DFT results

crystal, case, functional, distance from N to its nearest bonded neighbour at the lowest-energy domain-wall site [Å], Bader charge of N at its most stable site at the domain wall [e], shortest bond length of N in the energetically favored domain [Å], AIM charge of N (Bader partitioning) in the domain of lowest energy [e]
nitrogen substituted on the oxygen site at the 180° domain wall on (010) in ferroelectric Pca2_1 HfO₂, "with the tetragonal pattern reversed and the polar layers in register, which is locally Pbca, at +1% biaxial strain across the polar axis, charge -1, defect at (0.25, 0.75, 0.25) of the non-polar parent's cell, 3-fold O site, one defect per 53 Å² of wall", r2SCAN+rVV10, 2.01, -1.71, 2.00, -1.71
nitrogen substituted on the oxygen site at the 180° domain wall on (010) in ferroelectric Pca2_1 Hf₀.₅Zr₀.₅O₂, "with the tetragonal pattern reversed and the polar layers in register, which is locally Pbca, cations ordered in planes that alternate along c, charge -1, defect at (0.25, 0.25, 0.25) of the non-polar parent's cell, 4-fold O site, one defect per 53 Å² of wall", r2SCAN+rVV10, 2.10, -1.70, 2.09, -1.70
nitrogen substituted on the oxygen site at the 180° domain wall on (100) in ferroelectric Pca2_1 ZrO₂, "with the tetragonal pattern reversed and the polar layers in register, charge -1, defect at (0.25, 0.25, 0.25) of the non-polar parent's cell, 4-fold O site, one defect per 51 Å² of wall", r2SCAN+rVV10, 2.08, -1.67, 2.08, -1.68